{"compound": "amorphous SiO2 with 4.1 F per nm²", "system": "etch step (*O)3SiF + ClF3(g) → (*O)2SiF2 + *OClF2 (ClF3 breaking the Si-O back bond), at the Si that starts bonded to F at 1.56, O at 1.61, O at 1.62 and O at 1.64 Å, whose 1.64 Å bond breaks, 1.45 nm² cell", "method": "transition-state theory on HSE06-D3(BJ)//r2SCAN+rVV10 with a CCSD(T) cluster correction", "remark": "r2SCAN+rVV10 missed its lab check on barriers; a lower path may exist; one patch of a glass that a learned potential made; one site of one small amorphous model; the surface is metastable, as it has a lower form", "common logarithm of the rate in s⁻¹ per empty site for crossing the barrier from the gas at 1 Torr and 25 °C": -11.6, "common logarithm of the rate in s⁻¹ per empty site for crossing the barrier from the gas at 1 Torr and 250 °C": -6.4, "common logarithm of the rate in s⁻¹ per empty site for crossing the barrier from the gas at 1 Torr and 600 °C": -3.4, "log10(k/s⁻¹) for barrier crossing from the adsorbed state at 25 °C": -6.0, "log10(k/s⁻¹) for barrier crossing from the adsorbed state at 250 °C": 1.5, "log10(k/s⁻¹) for barrier crossing from the adsorbed state at 600 °C": 5.5}
{"compound": "Ge(111):H (1 H per top Ge)", "system": "etch step (*Ge)GeH2(OH) + HF(g) → *GeH + GeH2F(OH)(g) (HF breaking the last Ge-Ge back bond), supercell cross-section 1.25 nm²", "method": "transition-state theory on HSE06-D3(BJ)//r2SCAN+rVV10 with a CCSD(T) cluster correction", "remark": "r2SCAN+rVV10 missed its lab check on barriers", "common logarithm of the rate in s⁻¹ per empty site for crossing the barrier from the gas at 1 Torr and 25 °C": -27.6, "common logarithm of the rate in s⁻¹ per empty site for crossing the barrier from the gas at 1 Torr and 250 °C": -14.5, "common logarithm of the rate in s⁻¹ per empty site for crossing the barrier from the gas at 1 Torr and 600 °C": -7.4, "log10(k/s⁻¹) for barrier crossing from the adsorbed state at 25 °C": -24.9, "log10(k/s⁻¹) for barrier crossing from the adsorbed state at 250 °C": -8.9, "log10(k/s⁻¹) for barrier crossing from the adsorbed state at 600 °C": -0.4}
{"compound": "otherwise H-terminated diamond (110) surface", "system": "reaction H(g) + NH2* → NH* + H2(g) (abstraction by a radical) at a surface C atom, H* on an C next to the site, 1.07 nm² cell", "method": "transition-state theory on HSE06-D3(BJ)//r2SCAN+rVV10 with a CCSD(T) cluster correction", "remark": "r2SCAN+rVV10 missed its lab check on barriers", "lg(r/s⁻¹) per free surface site, gas → TS, 1 Torr, 700 °C": 3.1, "lg(r/s⁻¹) per free surface site, gas → TS, 1 Torr, 900 °C": 3.3, "lg(r/s⁻¹) per free surface site, gas → TS, 1 Torr, 1100 °C": 3.5}
{"compound": "β-Si3N4(0001) with NH2 at 6.0 × 10¹⁴ cm⁻² and NH at 6.0 × 10¹⁴ cm⁻²", "system": "reaction N-H* + SnCl4 → N-SnCl3* + HCl (first ligand exchange), slab area 1.50 nm² per cell", "method": "transition-state theory on RPBE//r2SCAN+rVV10", "remark": "r2SCAN+rVV10 missed its lab check on barriers", "log_10 r for barrier crossing from the gas phase (r in s⁻¹ per unoccupied site, p = 1 Torr, T = 100 °C)": -18.3, "log_10 r for barrier crossing from the gas phase (r in s⁻¹ per unoccupied site, p = 1 Torr, T = 200 °C)": -14.4, "log_10 r for barrier crossing from the gas phase (r in s⁻¹ per unoccupied site, p = 1 Torr, T = 300 °C)": -11.9, "log_10 r for barrier crossing from the gas phase (r in s⁻¹ per unoccupied site, p = 1 Torr, T = 400 °C)": -10.1}